La2Co2Al (Immm) by AM05 → density of states within about 0.2 eV of the Fermi level 0.841 states/eV per atom
Na2ZrAs2 (P-3m1) by PBEsol → formation energy -0.59 eV per atom
SeTe2 (P1) by rVV10 → volume 32.5 Å³ per atom
Ag3Cl2At (Imm2) by PBEsol (remark: doubtful: it relaxed to a cell whose proportions differ from the given one's by over 8%) → mean electron effective mass 0.15 electron masses